Within PBEsol, LaCuSn (P63mc) is found to have a volume per atom of 23.7 Å³/atom.

Within derived from perturbation theory for the dielectric response (r²SCAN), monoclinic PbO (No. 11) is found to have a Δn (in-plane) of 0.103.